Formula & Symmetry & Case & Theory & Result \\
\hline
monoclinic NiPtCo$_2$Fe$_4$ & C2/m & +2% biaxial strain in the (001) plane, other dimensions held & PBE & mean distance to the nearest neighbour 2.563 Å; shortest distance from Co to its first shell of neighbours 2.568 Å; longest distance from Co to its first shell of neighbours 2.665 Å \\
WO3 & Pm-3m & on the lattice of ReO3 & PBE & mean distance to the nearest neighbour 1.888 Å; mean distance from the W site to its 6 nearest neighbours 1.888 Å \\
Ni3Cu3Al2 & R-3m & on the lattice of Ni3Cu3Sn2 & PBE & mean distance to the nearest neighbour 2.589 Å; mean distance from the Al site to its 14 nearest neighbours 2.787 Å \\
Ti3PtSi4 & Pm & +2% biaxial strain in the (001) plane, other dimensions held & PBEsol & mean distance to the nearest neighbour 2.504 Å; shortest distance from Si to its first shell of neighbours 2.467 Å; longest distance from Si to its first shell of neighbours 2.787 Å \\
HfZrSnS6 & P3m1 & +2% biaxial strain in the (0001) plane, other dimensions held & PBE+D3(BJ) & mean distance to the nearest neighbour 2.575 Å; shortest distance from Zr to its first shell of neighbours 2.572 Å; longest distance from Zr to its first shell of neighbours 2.573 Å \\
2H-VS2 & P63/mmc & on the lattice of TaS2 & PBE+D3(BJ) & mean distance to the nearest neighbour 2.393 Å; mean distance from the V site to its 6 nearest neighbours 2.393 Å \\
MoSSe & - & free-standing 2D crystal & PBEsol & mean distance to the nearest neighbour 2.435 Å; height between the outermost atoms 3.225 Å; lattice constant a 3.203 Å; mean distance from the Mo site to its 6 nearest neighbours 2.455 Å \\
hexagonal ordered Ta$_{0.5}$Nb$_{0.5}$N & P-6m2 & +3% biaxial strain in the (0001) plane, other dimensions held & PBEsol & mean distance to the nearest neighbour 2.232 Å; shortest distance from N to its first shell of neighbours 2.229 Å; longest distance from N to its first shell of neighbours 2.242 Å \\
Ba2PNbO6 & P4/mmm & on the lattice of Ba2AsNbO6 & PBE & mean distance to the nearest neighbour 2.199 Å; mean distance from the P site to its 6 nearest neighbours 2.133 Å \\
BaPd2PSb & P4mm & +2% biaxial strain in the (001) plane, other dimensions held & PBE & mean distance to the nearest neighbour 2.720 Å; shortest distance from Sb to its first shell of neighbours 2.676 Å; longest distance from Sb to its first shell of neighbours 2.781 Å \\
cubic SnSTe & F-43m & on the lattice of ReSTe & PBE & mean distance to the nearest neighbour 2.633 Å; mean distance from the Sn site to its 3 nearest neighbours 2.547 Å \\
trigonal ordered HgSe$_{0.5}$Te$_{0.5}$ & P3m1 & on the lattice of Cd2SeTe & PBE & mean distance to the nearest neighbour 2.736 Å; mean distance from the Hg site to its 4 nearest neighbours 2.781 Å \\